Computed values

At the PET-MAD-S 1.6+D3(BJ) (machine-learned potential) level, a Mg-for-Al substitution ($\mathrm{Mg_{Al}}$) (site 1 of 2) in defect chalcopyrite Al$_{2}$CdSe$_{4}$ (1 in every 10 substituted) shows an energy of substitution of 0.2 eV.

At the r2SCAN+rVV10 level, a W-for-Nb substitution ($\mathrm{W_{Nb}}$) in anti-NiAs-type NbN (1 in every 18 substituted) shows an energy of substitution of 2.2 eV.

At the PBEsol level, a Ru-for-Mn substitution ($\mathrm{Ru_{Mn}}$) in L21 Co$_{2}$MnSi (1 in every 8 substituted) shows an energy of substitution of 1.8 eV.

According to optB88-vdW, a F-for-C substitution ($\mathrm{F_{C}}$) (2-fold site) in Mg$_{2}$C$_{3}$ [P2$_{1}$/c] (1 in every 18 substituted) (remark: doubtful: it includes the strain energy of another functional's geometry) has an energy of substitution of 3.0 eV.

At the r²SCAN level, a S-for-Te substitution ($\mathrm{S_{Te}}$) in PdTe$_{2}$ [Pa-3] (1 in every 16 substituted) (remark: doubtful) shows an energy of substitution of 0.5 eV.

At the HSE06 level, Pb substituting for Cu in MgCu2GeTe4 [I-42m] (1 in 10) (remark: doubtful: it includes the strain energy of another functional's geometry) shows an energy of substitution of 1.4 eV.

At the HSE06 level, Si substituting for Li (4-fold site) in Li2O [Pnma] (1 in 32) shows an energy of substitution of 4.0 eV.

According to PBEsol, a Ge-for-P substitution ($\mathrm{Ge_{P}}$) (next to 1 B) in AlInBP$_{3}$ [P3m1] (1 in every 27 substituted) has an energy of substitution of 2.0 eV.

At the r2SCAN+D3(BJ) level, a Sn-for-In substitution ($\mathrm{Sn_{In}}$) (next to 2 As and 2 Sb) in Al$_{3}$In$_{3}$As$_{4}$Sb$_{2}$ [Cm] (1 in every 9 substituted) (remark: doubtful: it includes the strain energy of another functional's geometry) shows an energy of substitution of 1.0 eV.

According to PBEsol, a Co-for-Sn substitution ($\mathrm{Co_{Sn}}$) in hexagonal SnNi$_{3}$ (1 in every 6 substituted) has an energy of substitution of 1.6 eV.

At the r2SCAN+D3(BJ)-ATM level, a Zn-for-In substitution ($\mathrm{Zn_{In}}$) (next to 3 As and 1 P) in Ga$_{3}$In$_{4}$P$_{3}$As$_{4}$ [Cm] (1 in every 12 substituted) shows an energy of substitution of 0.4 eV.

According to PET-OMat-S (machine-learned potential), a Ni-for-Co substitution ($\mathrm{Ni_{Co}}$) in Al$_{2}$CoLaMg [P4/mmm] (1 in every 8 substituted) has an energy of substitution of -0.1 eV.

At the MACE-MPA-0 (machine-learned potential) level, Cr substituting for Co in Heusler Co2MnGa [Fm-3m] (1 in 16) shows an energy of substitution of 0.6 eV.

At the PBEsol level, Te substituting for As (next to 1 Ga and 3 In) in In6GaAs3Sb4 [P1] (1 in 6) (remark: doubtful) shows an energy of substitution of 0.0 eV.

At the MACE-MPA-0 (machine-learned potential) level, a Ta-for-Ti substitution ($\mathrm{Ta_{Ti}}$) in TiHfSr$_{2}$O$_{6}$ [C2/m] (1 in every 4 substituted) shows an energy of substitution of 0.1 eV.

According to r2SCAN+rVV10, a Ge-for-Sn substitution ($\mathrm{Ge_{Sn}}$) in SnSr$_{4}$O$_{6}$ [R-3c] (1 in every 4 substituted) has an energy of substitution of 0.0 eV.